DFT results

PBEsol gives Ga3Al3As3SbP2 [P31m] a hole eff. mass (directional harmonic avg.) of 0.232 m_0, an isotropic shear modulus μ (Hill approximation) of 40.46 GPa, an E<sub>VRH</sub> of 102.3 GPa, a highest zone-center phonon frequency of the computed cell of 403.6 cm-1, an excess enthalpy over a mechanical mixture of P3m1 GaAlAsSb and P3m1 GaAlAsP of -6.563 meV per atom and a Hill-averaged Poisson ratio of 0.264.

GLLB-SC predicts that a 2D sheet of BN [Fmm2] (5L) has a hole eff. mass (directional harmonic avg.) of 1.562 m_0.